Simulation summary

LaIrPtSi2 (space group #129) was studied in PBEsol, where its E_f equals -1.2 eV atom⁻¹.
Within HSE06, Ta8Ni(110) (space group #139) (20.2 Å film) is found to have a computed band-gap energy of 0.0 eV.
Within PBEsol, tin substituting for indium (Sn_In) in AgInGeS4 (space group #82) (1 in 5) is found to have a computed widest band gap in the vicinity of the Fermi level of 0.910 eV and a computed HOMO-LUMO gap of 0.000 eV.
Within HSE06+D3(BJ), chlorine substituting for tellurium (Cl_Te) in 1T-titanium(IV) telluride (1 in 18) is found to have a density of states within about 0.4 eV of the Fermi energy of 0.302 states/eV per atom.
Within HSE06, ThPtAl (space group #189) is found to have a computed band-gap energy of 0.0 eV.
A neutral Ti vacancy in Ti2Mo2C3 (space group R-3m) (28-atom cell) was studied in r2SCAN+D3(BJ)-ATM, where its density of states within about 0.4 eV of the Fermi energy equals 0.319 states/eV per atom.
Within PBEsol, CaYRhGa (space group #38) (remark: without LO-TO splitting) is found to have a top zone-centre optical mode of 218 cm-1.
A neutral Ta-on-Sn antisite in Ti2TaSn (space group P42/mmc) (32-atom cell) was studied in r2SCAN, where its avg. 1NN radial relaxation around the defect (+ outward, − inward) equals -0.073 Å and its maximum atomic displacement in the host lattice equals 0.093 Å.